DFT results

r²SCAN+rVV10 gives the sodium silver platinum bromide NaAg2PtBr8 (P2/m) a plasma energy ħω_p of 1.33 eV, a root mean square (RMS) electron velocity on the Fermi surface of 2.29 ×10⁵ m/s, a product of resistivity and mean free path of 68.2 ×10⁻¹⁶ Ω m², a lowest Drude plasma frequency of 0.47 eV, a Drude plasma energy (maximum over directions) of 2.11 eV and a best-axis ρλ of 28.6 ×10⁻¹⁶ Ω m².
r2SCAN meta-GGA predicts that the lanthanum manganese sulfide LaMnS3 (Pnma) has a plasma energy ħω_p of 0.62 eV, a root mean square (RMS) electron velocity on the Fermi surface of 1.79 ×10⁵ m/s, a product of resistivity and mean free path of 245 ×10⁻¹⁶ Ω m², a lowest Drude plasma frequency of 0.48 eV, a Drude plasma energy (maximum over directions) of 0.70 eV and a best-axis ρλ of 187 ×10⁻¹⁶ Ω m².
r2SCAN meta-GGA predicts that Ba2SrCa (Cmmm) has a plasma energy ħω_p of 1.95 eV, a root mean square (RMS) electron velocity on the Fermi surface of 3.21 ×10⁵ m/s, a product of resistivity and mean free path of 44.1 ×10⁻¹⁶ Ω m², a lowest Drude plasma frequency of 0.61 eV, a Drude plasma energy (maximum over directions) of 2.47 eV and a best-axis ρλ of 27.3 ×10⁻¹⁶ Ω m².
r2SCAN meta-GGA predicts that Zr2NbPt (Ama2) has a plasma energy ħω_p of 3.98 eV, a root mean square (RMS) electron velocity on the Fermi surface of 3.98 ×10⁵ m/s, a product of resistivity and mean free path of 13.1 ×10⁻¹⁶ Ω m², a lowest Drude plasma frequency of 3.76 eV, a Drude plasma energy (maximum over directions) of 4.29 eV and a best-axis ρλ of 11.7 ×10⁻¹⁶ Ω m².
r2SCAN meta-GGA gives AsPdSe (P2_1/c) a plasma energy ħω_p of 3.35 eV, a root mean square (RMS) electron velocity on the Fermi surface of 4.56 ×10⁵ m/s, a product of resistivity and mean free path of 21.2 ×10⁻¹⁶ Ω m², a lowest Drude plasma frequency of 2.89 eV, a Drude plasma energy (maximum over directions) of 3.84 eV and a best-axis ρλ of 17.3 ×10⁻¹⁶ Ω m².
r2SCAN meta-GGA predicts that Ca2Zn3InGa4 (P-4m2) has a plasma energy ħω_p of 5.33 eV, a root mean square (RMS) electron velocity on the Fermi surface of 8.87 ×10⁵ m/s, a product of resistivity and mean free path of 16.7 ×10⁻¹⁶ Ω m², a lowest Drude plasma frequency of 3.73 eV, a Drude plasma energy (maximum over directions) of 5.98 eV and a best-axis ρλ of 13.9 ×10⁻¹⁶ Ω m².
r2SCAN meta-GGA predicts that intermetallic NiIrGa2 (P4/mmm) has a plasma energy ħω_p of 5.28 eV, a root mean square (RMS) electron velocity on the Fermi surface of 6.53 ×10⁵ m/s, a product of resistivity and mean free path of 11.8 ×10⁻¹⁶ Ω m², a lowest Drude plasma frequency of 5.08 eV, a Drude plasma energy (maximum over directions) of 5.67 eV and a best-axis ρλ of 10.1 ×10⁻¹⁶ Ω m².
r2SCAN meta-GGA gives intermetallic MgGa4 (Imma) a plasma energy ħω_p of 8.78 eV, a root mean square (RMS) electron velocity on the Fermi surface of 12.1 ×10⁵ m/s, a product of resistivity and mean free path of 8.10 ×10⁻¹⁶ Ω m², a lowest Drude plasma frequency of 8.68 eV, a Drude plasma energy (maximum over directions) of 8.88 eV and a best-axis ρλ of 7.87 ×10⁻¹⁶ Ω m².
r2SCAN meta-GGA gives the bismuth gold oxide Bi3AuO7 (C222_1) a plasma energy ħω_p of 0.56 eV, a root mean square (RMS) electron velocity on the Fermi surface of 1.15 ×10⁵ m/s, a product of resistivity and mean free path of 247 ×10⁻¹⁶ Ω m², a lowest Drude plasma frequency of 0.49 eV, a Drude plasma energy (maximum over directions) of 0.64 eV and a best-axis ρλ of 191 ×10⁻¹⁶ Ω m².
r2SCAN meta-GGA gives SrPd2Ge (P63/mmc) a plasma energy ħω_p of 6.06 eV, a root mean square (RMS) electron velocity on the Fermi surface of 7.81 ×10⁵ m/s, a product of resistivity and mean free path of 11.1 ×10⁻¹⁶ Ω m², a lowest Drude plasma frequency of 2.27 eV, a Drude plasma energy (maximum over directions) of 7.25 eV and a best-axis ρλ of 7.87 ×10⁻¹⁶ Ω m².
r2SCAN meta-GGA predicts that YScHf2P4 (P2/m) has a plasma energy ħω_p of 5.18 eV, a root mean square (RMS) electron velocity on the Fermi surface of 7.45 ×10⁵ m/s, a product of resistivity and mean free path of 14.4 ×10⁻¹⁶ Ω m², a lowest Drude plasma frequency of 4.99 eV, a Drude plasma energy (maximum over directions) of 5.36 eV and a best-axis ρλ of 13.6 ×10⁻¹⁶ Ω m².
r2SCAN meta-GGA gives tantalum trialuminide (I4/mmm) a plasma energy ħω_p of 4.24 eV, a root mean square (RMS) electron velocity on the Fermi surface of 5.42 ×10⁵ m/s, a product of resistivity and mean free path of 16.0 ×10⁻¹⁶ Ω m², a lowest Drude plasma frequency of 3.23 eV, a Drude plasma energy (maximum over directions) of 4.67 eV and a best-axis ρλ of 13.4 ×10⁻¹⁶ Ω m².
r2SCAN meta-GGA predicts that the lithium uranium sulfide Li2US3 (C2/m) has a plasma energy ħω_p of 0.52 eV, a root mean square (RMS) electron velocity on the Fermi surface of 1.24 ×10⁵ m/s, a product of resistivity and mean free path of 244 ×10⁻¹⁶ Ω m², a lowest Drude plasma frequency of 0.24 eV, a Drude plasma energy (maximum over directions) of 0.77 eV and a best-axis ρλ of 123 ×10⁻¹⁶ Ω m².
r2SCAN meta-GGA gives intermetallic Ti2MnPt (Fm-3m) a plasma energy ħω_p of 5.03 eV, a root mean square (RMS) electron velocity on the Fermi surface of 3.81 ×10⁵ m/s, a product of resistivity and mean free path of 8.57 ×10⁻¹⁶ Ω m² and a transport spin polarization of 42 %.
r2SCAN meta-GGA gives intermetallic Ca3Pd3Au (Cmcm) a plasma energy ħω_p of 3.44 eV, a root mean square (RMS) electron velocity on the Fermi surface of 5.35 ×10⁵ m/s, a product of resistivity and mean free path of 23.4 ×10⁻¹⁶ Ω m², a lowest Drude plasma frequency of 3.26 eV, a Drude plasma energy (maximum over directions) of 3.67 eV and a best-axis ρλ of 20.4 ×10⁻¹⁶ Ω m².
r2SCAN meta-GGA predicts that intermetallic La3YIn2 (Pmc2_1) has a plasma energy ħω_p of 1.54 eV, a root mean square (RMS) electron velocity on the Fermi surface of 1.86 ×10⁵ m/s, a product of resistivity and mean free path of 42.1 ×10⁻¹⁶ Ω m², a lowest Drude plasma frequency of 1.44 eV, a Drude plasma energy (maximum over directions) of 1.68 eV and a best-axis ρλ of 37.8 ×10⁻¹⁶ Ω m².
r2SCAN meta-GGA gives barium rhodate (R-3m) a plasma energy ħω_p of 1.00 eV, a root mean square (RMS) electron velocity on the Fermi surface of 1.47 ×10⁵ m/s, a product of resistivity and mean free path of 82.7 ×10⁻¹⁶ Ω m², a lowest Drude plasma frequency of 0.72 eV, a Drude plasma energy (maximum over directions) of 1.41 eV and a best-axis ρλ of 50.7 ×10⁻¹⁶ Ω m².
r2SCAN meta-GGA gives intermetallic Ti4Mn3Ru (Pmmm) a plasma energy ħω_p of 4.31 eV, a root mean square (RMS) electron velocity on the Fermi surface of 3.97 ×10⁵ m/s, a product of resistivity and mean free path of 11.6 ×10⁻¹⁶ Ω m², a lowest Drude plasma frequency of 3.45 eV, a Drude plasma energy (maximum over directions) of 5.06 eV and a best-axis ρλ of 7.90 ×10⁻¹⁶ Ω m².
r2SCAN meta-GGA predicts that the hafnium molybdenum carbide Hf3MoC4 (R-3m) has a plasma energy ħω_p of 2.82 eV, a root mean square (RMS) electron velocity on the Fermi surface of 4.06 ×10⁵ m/s, a product of resistivity and mean free path of 28.8 ×10⁻¹⁶ Ω m², a lowest Drude plasma frequency of 2.81 eV, a Drude plasma energy (maximum over directions) of 2.85 eV and a best-axis ρλ of 27.3 ×10⁻¹⁶ Ω m².
r2SCAN meta-GGA predicts that intermetallic LaCu2Ga3 (P6/mmm) has a plasma energy ħω_p of 5.11 eV, a root mean square (RMS) electron velocity on the Fermi surface of 7.77 ×10⁵ m/s, a product of resistivity and mean free path of 15.0 ×10⁻¹⁶ Ω m², a lowest Drude plasma frequency of 4.91 eV, a Drude plasma energy (maximum over directions) of 5.21 eV and a best-axis ρλ of 14.3 ×10⁻¹⁶ Ω m².
r2SCAN meta-GGA predicts that SrIr3Ge2 (P6/mmm) has a plasma energy ħω_p of 5.65 eV, a root mean square (RMS) electron velocity on the Fermi surface of 7.44 ×10⁵ m/s, a product of resistivity and mean free path of 12.6 ×10⁻¹⁶ Ω m², a lowest Drude plasma frequency of 3.17 eV, a Drude plasma energy (maximum over directions) of 8.70 eV and a best-axis ρλ of 5.82 ×10⁻¹⁶ Ω m².
r2SCAN meta-GGA gives intermetallic Fe2Ni3 (Fdd2) a plasma energy ħω_p of 5.36 eV, a root mean square (RMS) electron velocity on the Fermi surface of 4.59 ×10⁵ m/s, a product of resistivity and mean free path of 12.4 ×10⁻¹⁶ Ω m², a lowest Drude plasma frequency of 5.07 eV, a Drude plasma energy (maximum over directions) of 5.55 eV and a best-axis ρλ of 12.0 ×10⁻¹⁶ Ω m².
r2SCAN meta-GGA predicts that intermetallic LaMgZn2Ga2 (P-3m1) has a plasma energy ħω_p of 4.45 eV, a root mean square (RMS) electron velocity on the Fermi surface of 6.17 ×10⁵ m/s, a product of resistivity and mean free path of 16.7 ×10⁻¹⁶ Ω m², a lowest Drude plasma frequency of 4.35 eV, a Drude plasma energy (maximum over directions) of 4.62 eV and a best-axis ρλ of 15.6 ×10⁻¹⁶ Ω m².
r²SCAN+rVV10 gives intermetallic Sr6PdBi2 (P-62m) a plasma energy ħω_p of 1.26 eV, a root mean square (RMS) electron velocity on the Fermi surface of 2.46 ×10⁵ m/s, a product of resistivity and mean free path of 88.1 ×10⁻¹⁶ Ω m², a lowest Drude plasma frequency of 0.51 eV, a Drude plasma energy (maximum over directions) of 2.06 eV and a best-axis ρλ of 34.1 ×10⁻¹⁶ Ω m².
r2SCAN meta-GGA gives TiCu5Sn2 (P4/mmm) a plasma energy ħω_p of 4.58 eV, a root mean square (RMS) electron velocity on the Fermi surface of 5.99 ×10⁵ m/s, a product of resistivity and mean free path of 15.4 ×10⁻¹⁶ Ω m², a lowest Drude plasma frequency of 3.67 eV, a Drude plasma energy (maximum over directions) of 4.98 eV and a best-axis ρλ of 13.5 ×10⁻¹⁶ Ω m².
r2SCAN meta-GGA predicts that intermetallic CaIn2Sn2 (Cmcm) has a plasma energy ħω_p of 5.60 eV, a root mean square (RMS) electron velocity on the Fermi surface of 7.75 ×10⁵ m/s, a product of resistivity and mean free path of 13.5 ×10⁻¹⁶ Ω m², a lowest Drude plasma frequency of 5.30 eV, a Drude plasma energy (maximum over directions) of 5.81 eV and a best-axis ρλ of 13.1 ×10⁻¹⁶ Ω m².
r2SCAN meta-GGA gives the nickel zinc germanide Ni6Zn2Ge (P-62m) a plasma energy ħω_p of 4.74 eV, a root mean square (RMS) electron velocity on the Fermi surface of 3.67 ×10⁵ m/s, a product of resistivity and mean free path of 9.00 ×10⁻¹⁶ Ω m², a lowest Drude plasma frequency of 4.51 eV, a Drude plasma energy (maximum over directions) of 5.17 eV and a best-axis ρλ of 6.50 ×10⁻¹⁶ Ω m².
r2SCAN meta-GGA predicts that intermetallic Mg3Ag2Zn (P4/mmm) has a plasma energy ħω_p of 7.69 eV, a root mean square (RMS) electron velocity on the Fermi surface of 12.2 ×10⁵ m/s, a product of resistivity and mean free path of 10.6 ×10⁻¹⁶ Ω m², a lowest Drude plasma frequency of 7.30 eV, a Drude plasma energy (maximum over directions) of 7.87 eV and a best-axis ρλ of 10.1 ×10⁻¹⁶ Ω m².
r2SCAN meta-GGA predicts that titanium monoantimonide (Cmcm) has a plasma energy ħω_p of 1.63 eV, a root mean square (RMS) electron velocity on the Fermi surface of 1.89 ×10⁵ m/s, a product of resistivity and mean free path of 38.5 ×10⁻¹⁶ Ω m², a lowest Drude plasma frequency of 1.57 eV, a Drude plasma energy (maximum over directions) of 1.72 eV and a best-axis ρλ of 32.7 ×10⁻¹⁶ Ω m².
r2SCAN meta-GGA predicts that the aluminum rhodium oxide AlRhO4 (I4_1md) has a plasma energy ħω_p of 0.71 eV, a root mean square (RMS) electron velocity on the Fermi surface of 1.15 ×10⁵ m/s, a product of resistivity and mean free path of 123 ×10⁻¹⁶ Ω m², a lowest Drude plasma frequency of 0.57 eV, a Drude plasma energy (maximum over directions) of 0.78 eV and a best-axis ρλ of 110 ×10⁻¹⁶ Ω m².
r2SCAN meta-GGA predicts that the vanadium nickel antimonide VNiSb (P4/nmm) has a plasma energy ħω_p of 4.71 eV, a root mean square (RMS) electron velocity on the Fermi surface of 5.01 ×10⁵ m/s, a product of resistivity and mean free path of 12.2 ×10⁻¹⁶ Ω m², a lowest Drude plasma frequency of 2.51 eV, a Drude plasma energy (maximum over directions) of 5.48 eV and a best-axis ρλ of 9.05 ×10⁻¹⁶ Ω m².
r2SCAN meta-GGA predicts that the magnesium zirconium titanium sulfide MgZrTi3S8 (R-3m) has a plasma energy ħω_p of 1.44 eV, a root mean square (RMS) electron velocity on the Fermi surface of 2.18 ×10⁵ m/s, a product of resistivity and mean free path of 56.4 ×10⁻¹⁶ Ω m², a lowest Drude plasma frequency of 0.86 eV, a Drude plasma energy (maximum over directions) of 1.65 eV and a best-axis ρλ of 43.9 ×10⁻¹⁶ Ω m².